Simulation summary

At the an optimally tuned hybrid with spin-orbit coupling level, CsAlTe2 (C2/c) shows a calculated band gap of 3.64 eV.

According to G0W0 with spin-orbit coupling, HfZr3Sn4O12 (P1) has a calculated band gap of 3.47 eV.